Computed values

When the Ag impurity on the (111) surface of cubic Cu in No. 225 (unreconstructed vicinal (557), A-type steps, 12.4 Å terraces, Ag adatom attached to the step, one per 7.6 Å of step length) is calculated with GGA-PBEsol, the Δz above the unrelaxed step-edge atoms is 0.05 Å, the in-plane offset Δx from the unrelaxed step edge in the step-down direction is 2.20 Å and the shortest silver-copper distance is 2.57 Å.